Calculated properties

Calculations on a neutral Zr-on-Te antisite (ZrTe) (site 2 of 2) in monoclinic Zr2Te (C2/m) (36-atom host supercell) with HSE06 hybrid DFT yield a near-Fermi-level density of states (DOS, window half-width ≈ 0.4 eV) of 0.592 states/eV per atom.
Calculations on S substituting for O (SO) (site 4 of 8) in monoclinic Ca3LaTi4O12 (Pm) (1 of 24 replaced) with DFT-LDA (remark: doubtful: it includes the strain energy of another functional's geometry) yield a substitution energy of 4.81 eV.
Calculations on K substituting for Cs (KCs) in monoclinic CsTlIn2I4 (P2/m) (1 of 4 replaced) with PET-MAD-S 1.6 (machine-learned potential) yield a substitution energy of 0.01 eV.
With r2SCAN meta-GGA, we obtain for orthorhombic Sn2Si3C4Ge (010) (Imm2) (5.1 Å thin film) a surface energy per unit area of 1.50 J m⁻².
Calculations on hexagonal Cr4AlGeC2 (11-20) (P-6m2) (7.1 Å thin film) with DFT (PBEsol) yield a near-Fermi-level density of states (DOS, window half-width ≈ 0.2 eV) of 0.806 states/eV per atom, a spin polarization near the Fermi level of 9.67 % and a largest local magnetic moment (spin contribution) of 1.859 μB.
Calculations on the (100) surface of Nb2Pd (Fmmm) (3.6 Å film) with r2SCAN meta-GGA yield a near-Fermi-level density of states (DOS, window half-width ≈ 0.2 eV) of 1.167 states/eV per atom.
With r2SCAN meta-GGA, we obtain for monoclinic Ir2O2F3 (001) (C2/c) (8.1 Å thin film) a mean nearest-neighbour distance of 1.952 angstrom, a slab thickness d between the centres of the outermost atoms of 8.059 angstrom and a separation of the closest pair of atoms of 1.857 angstrom.
Calculations on rhombohedral Ni3AuBi8 (0001) (R-3) (7.5 Å thin film) with HISS (remark: doubtful: the cells may differ in a second way, such as a distortion that only some of them made, so their differences needn't come from the stated change) yield a workfunction of 4.36 eV.
Calculations on a neutral Si interstitial in HfCoSi (P4/nmm) (24-atom cell, from the pure elements) with r2SCAN meta-GGA yield a formation enthalpy of 3.27 eV.
Calculations on rhombohedral ordered Ba0.5Ca0.5Te (R-3m) with B3LYP yield a calculated band gap of 2.71 eV.
With DFT (PBEsol), we obtain for the neutral O vacancy (VO) (site 2 of 4) in monoclinic NaLaNiWO6 (P21/m) (40-atom host supercell) a max. displacement of host atoms of 0.378 angstrom.
Calculations on tetragonal Li2BaGeO4 (100) (I-42m) (10.8 Å thin film) with BEEF-vdW (remark: doubtful: it includes the strain energy of another functional's geometry) yield a surface energy per unit area of 0.78 J m⁻².
Calculations on hexagonal Y3PdAl5 (10-10) (P-62m) (6.0 Å thin film) with HSE06 hybrid DFT yield a workfunction of 3.21 eV.
Calculations on monoclinic ordered AlP0.4As0.6 (C2) with DFT-LDA (remark: doubtful) yield a CBM effective mass of 0.34 m_0.
With r2SCAN+rVV10, we obtain for MnNiSe4 (C2/m) a near-Fermi-level density of states (DOS, window half-width ≈ 0.4 eV) of 0.421 states/eV per atom, a spin polarization near the Fermi level of -1.15 % and a largest local magnetic moment (spin contribution) of 3.190 μB.
Calculations on hexagonal GaAl2C (P63/mmc) with optB88-vdW yield a near-Fermi-level density of states (DOS, window half-width ≈ 0.4 eV) of 0.233 states/eV per atom.